Calculated properties

## amorphous InGaZnO4 (cooled at 270 K/ps), Zn atom (bonded to 4 O at 1.89 to 2.08 Å), defect-free, quenched sample 6
HSE06 on r2SCAN geometries results
remark: such values missed their lab check; a learned potential made the glass; the sign means little, as η is near 1
quadrupole coupling C_Q of ⁶⁷Zn: -35.6 MHz